Crystal  Space group  System  Functional  Remark  Result
Ta(CH₃)₃Cl₂* → Ta(CH₂)(CH₃)₂Cl₂* + H* over Al-terminated Al₃Ta(110) in the presence of 7.2 CH₃ per nm²  -  1.4 nm² of surface per periodic cell  harmonic transition-state theory on RPBE//rev-vdW-DF2  the layer has a lower arrangement that the search missed; a lower path may have been missed; may be too fast, as any rise to the separated fragments isn't counted; the reactant is unbound in this method, so this means little  log10 of the forward rate constant in s⁻¹ at 200 °C -16.7; log10 of the forward rate constant in s⁻¹ at 300 °C -11.8; log10 of the forward rate constant in s⁻¹ at 400 °C -8.3
grain-boundary diffusion of In along the (101̄1)[12̄10] symmetric tilt boundary of hcp Ru  -  -  RPBE  the same calculation in r2SCAN missed its lab check  energy of In in the substitutional position above its ground-state configuration there 0.00 eV; relative energy of the substitutional In–vacancy pair on Ru sites, referenced to the most stable In state there 1.20 eV
the gas-phase oxidative addition CuI + CH4 → CuH(CH3)I  -  -  ωB97M-V//ωB97X-D3(BJ)  this method missed its lab check on transition metals' reaction enthalpies; a species has a lower, rearranged form; a species is a high-lying triplet, not what would really form  enthalpy of reaction at 298 K 272.5 kJ/mol; reaction Gibbs free energy (T = 100 °C, p = 1 bar) 302.7 kJ/mol; reaction Gibbs free energy (T = 200 °C, p = 1 bar) 310.9 kJ/mol; reaction Gibbs free energy (T = 300 °C, p = 1 bar) 318.8 kJ/mol; reaction Gibbs free energy (T = 400 °C, p = 1 bar) 326.4 kJ/mol
product complex of the gas-phase protolysis Ru(C2H5)Cp(CO)2 + PH3 → Ru(C2H5)(PH2)(CO)2 + CpH  -  singlet state  ωB97X-D3(BJ)  -  S − S(separated reactants) at 298 K and 1 bar -162.6 J/(mol K); Σq_Hirshfeld (atoms of reactant 1) 0.14 e
orthorhombic IrSi  Pnma  point defect Alᵢ  r2SCAN meta-GGA  not checked against measurements  E_sol(Al) vs. bulk Al 1.18 eV
the reaction CH3NH2* → CH3* + NH2* on Al-terminated Ni2Al3(10-11)  -  -  harmonic transition-state theory on optB88-vdW//rev-vdW-DF2  the same calculation in rev-vdW-DF2 missed its lab check on barriers  log10 of the forward rate constant in s⁻¹ at 200 °C -1.5; log10 of the forward rate constant in s⁻¹ at 300 °C 1.3; log10 of the forward rate constant in s⁻¹ at 400 °C 3.2; base-10 logarithm of the per-site reverse rate constant in s⁻¹ at 300 °C and unit coverages -14.3; common logarithm of the reaction probability per molecule striking the surface from the gas at 300 °C -4.3
near-interface C_O plus H in an a-Al₂O₃/a-InGa₃Zn₂O₈ stack  -  1.8 Å into the a-InGa₃Zn₂O₈ from interface 1  HISS  one site in one model; a metastable level in HSE06; the glass itself may hold the carrier; includes a wider rearrangement of the stack; the same calculation in HSE06 missed its lab check  Et − Ev (0/-1), a-InGa₃Zn₂O₈ 3.10 eV
amorphous In-Ga-Zn oxide (In:Ga:Zn = 4:1:1)  -  O atom (bonded to 2 In, 1 Ga and 1 Zn at 1.99 to 2.17 Å), defect-free, quenched sample 5  r2SCAN meta-GGA  such values missed their lab check; a learned potential made the glass; the sign means little, as η is near 1  nuclear quadrupole coupling constant C_Q of ¹⁷O -2.00 MHz; electric-field-gradient (EFG) asymmetry η 0.92
W-site Sb in amorphous W₂C  -  averaged over the different sites  RPBE on r2SCAN geometries  not checked against measurements; a learned potential made the glass; some hops differ from the host atom's; only 2 sites gave a value; sites were chosen for an easy hop of the host's atom  binding energy with an adjacent tungsten vacancy, positive when binding is favorable 0.06 eV
β-Ga2O3  C2/m  Sr on Ga's site, on the Ga site with 6 O neighbours at a mean 2.00 Å, net spin 2 μB at charge +1 and 1 μB at charge 0, in a metastable form at charge 0  r2SCAN meta-GGA  the same atoms are lower as another defect; one charge would lose its carrier to a band; from an extrapolated curve; such values missed their lab check  E_rel (q = +1, from the q = 0 geometry) 0.51 eV; Huang-Rhys parameter for charge state +1, from the relaxed geometry of charge state 0 12
oxygen vacancy near the a-Y₂O₃/a-SiO₂ interface  -  a-Y₂O₃ side, 0.7 Å from interface 1, local coordination 1 Si + 3 Y, Fermi level at the valence band maximum of a-Y₂O₃, O₂ molecule reference  HISS  one site in one model; a nearby site is lower; a lower state of another sort isn't counted; a lower structure may be missing; not checked against measurements  formation energy of the defect with charge q = +2 1.15 eV
amorphous Al₂O₃ on single-layer WSe₂  -  Al atom (bonded to 6 O at 1.81 to 2.08 Å; 2.0 Å from the defect's centre; 3.4 Å into the amorphous Al2O3 from the interface) at an O dangling bond (backed by one Al) (charge -1; 1.7 Å into the amorphous Al2O3 from the interface) in a stack  HSE06 ΔSCF on HSE06+D3(BJ) geometries  atoms' shifts narrowly missed their lab check; one small model of the interface; includes a wider rearrangement of the stack; a bond of the stack has broken; the defect has rebonded away from its first site; the frozen core made Al's shifts 12% off in test molecules  Al 2p chemical shift from the average binding energy in the bulk-like region of the amorphous Al₂O₃ in the absence of the defect -0.76 eV
4H-SiC  P63mc  Ti on Si's site next to interstitial N, 4H polytype, charge +2, spin 1/2, on the quasi-cubic site of Si, about Cs symmetry, nucleus: Ti with 5 C at 1.96 to 2.79 Å, 1 N at 2.15 Å and 2 Si at 2.64 Å, part of the defect, 2.15 Å from the atom with the most spin  DD-PBE0 on HSE06 geometries  -  Voronoi spin population of the atom -0.003 electrons
zinc-blende GaP  -  O_P–O_P complex, charge -2, atom: O with 3 Ga at 1.88 to 2.01 Å, part of the defect  r2SCAN meta-GGA  -  net Bader charge on O in the ground state -1.17 e
wurtzite GaN with Ca on 8.33% of the cation sites and Nb on 4.17% of the cation sites  -  stress-free, one quasi-random Ga42Ca4Nb2N48 cell, uniform polarization reversal through the layered hexagonal structure  r2SCAN+rVV10  not checked against measurements  ferroelectric switching barrier 373.0 meV per formula unit; energy difference between the reversed and initial states at fixed dopant positions 4.6 meV per formula unit; switched charge density along c divided by two (Ps) 126.6 μC/cm2
H2O adsorbed on Rh(111) precovered with 1.9 (Cp) per nm²  -  1.57 nm² cell  rev-vdW-DF2  -  net adsorbate charge (Bader partitioning of the electron density) -0.07 e; ΔΦ (after minus before adsorption) 0.16 eV; top harmonic vibrational frequency of the adsorbed species 3696 1/cm